Computed values

Compound  System  Method  Result
intermediate in the aqueous oxidation of the Si-H bond of Si(SiH3)3-H (a cluster model of silicon) by HO2⁻  1 further explicit water, etchant at 1 mol/L, multistep oxidation; at this point: adduct  B3LYP-D4/C-PCM  Si-H bond distance (bond to the leaving group) 1.590 Å; Si–O bond distance (new bond) 1.926 Å; ∠(new bond, bond to LG) 174 deg
first transition state in the aqueous oxidation of the Si-H bond of SiH-H on an edge of a ten-atom cage cut from silicon and capped with H, as on a (100) face (a cluster model of silicon) by H2O2 with NH3  3 further explicit waters, etchant at 1 mol/L, its parts already together, multistep oxidation; at this point: Si-O forms  B3LYP-D4/C-PCM  Si-H bond distance (bond to the leaving group) 1.482 Å; magnitude of the imaginary frequency ν‡ 67 cm^-1; length of the forming Si–O bond 2.478 Å; angle of the bond being formed to the leaving-group bond 70 deg